## KPtBr3 (space group #14)
HSE06 results
theoretical band gap: 2.78 eV

## CaHgO2 (space group R-3m)
HSE06 results
theoretical least direct gap: 4.21 eV

## Hf4HgC3Bi2 (space group #164)
a learned potential, which relaxed it where DFT didn't results
volume, as a learned potential alone relaxes it: 18.48 Å³ per atom
formation energy, as a learned potential alone relaxes it: -0.786 eV per atom
energy above rivals, as a learned potential alone relaxes it: -12 meV per atom

## PbOF (space group P2/c)
DD-r²SCANH with spin-orbit coupling results
excess of the least direct gap over the band gap by DD-r2SCANH: 0.00 eV

## Ba4B2ON4 (space group #12)
r2SCAN results
theoretical least direct gap: 1.57 eV

## ZnTe grown at 1000 °C with anion share 0.8, incorporating 11% ZnSe and 10^17.3 lithium atoms per cm³
VASP (PBEsol with hybrid band edges) results
log10 of the holes per cm³: 17.60
acceptor level: 0.0488 eV
log10 of the solubility per cm³: 21.06
supersaturation: -0.908 eV

## Tb2HfAl9 (space group #123)
r2SCAN results
volume: 18.3 Å³ per atom

## NaAlTi2O6 (space group #147)
r2SCAN results
energy of formation: -3.07 eV per atom

## Lu3InC (space group #221)
r2SCAN results
volume: 21.5 Å³ per atom

## Zr3AuO (space group #123)
r2SCAN results
energy of formation: -1.41 eV per atom

## −1%-strained F–Si–CH2–Si(NH)–NH2 dimer
PBE results
strain and crowding energy: 1.33 eV per dimer
ionisation energy: 3.93 eV

## ThIr2B2 (space group #70)
r2SCAN results
energy of formation: -0.81 eV per atom